Simulation summary

Q: What does AM05 give for FeLa₂O₆Zn [R3̄, No. 148] (pressurized to 20 GPa)?
A: The net magnetic moment μ is 0.2 μB/atom.

Task: estimate the r²SCAN+SOC result for Al₅CoTaTi [P4/mmm, No. 123] (remark: not the ground state).
Answer: net magnetic moment μ 0.4 μB/atom